First-principles data

Task: estimate the PBEsol on r²SCAN+rVV10 geometries result for an unsupported 8-cation-layer (101) slab cleaved from ferroelectric o-HfO2 (Pca21) (polarization along c, 2 OH⁻ adsorbed on the positive surface and 2 H⁺ on the negative surface per 36 Å² cell) (remark: not checked against measurements).
Answer: parent bulk phase energy with the monoclinic (P21/c) bulk set to zero 60.0 meV per cation

Task: estimate the one-shot HSE06 on r²SCAN+rVV10 orbitals and geometries result for an unsupported 4-cation-layer (101) slab cleaved from ferroelectric o-ZrO2 (Pca21) (bulk P ∥ c, clean slab) (remark: not checked against measurements).
Answer: parent bulk phase energy with the monoclinic (P21/c) bulk set to zero 62.4 meV per cation

Q: What does r²SCAN on r²SCAN+rVV10 geometries give for an unsupported 16-cation-layer (101) slab cleaved from ferroelectric o-Hf0.5Zr0.5O2 (Pca21) (Ps along c, interleaved Hf and Zr atomic layers, nothing adsorbed) (remark: not checked against measurements)?
A: The parent bulk phase energy with the monoclinic (P21/c) bulk set to zero is 54.6 meV per cation.